Computed values

Within PET-OMAD-S (machine-learned potential), monoclinic HfZr2N3 (C2/m, monoclinic) is found to have an energy relative to the C2/m order with 44% unlike pairs of 0.549 meV/atom.
Within AM05, monoclinic Hf3CN2 (C2/m, monoclinic) (remark: doubtful: it includes the strain energy of another functional's geometry) is found to have an energy relative to the C2/m order with 44% unlike pairs of -5.647 meV/atom.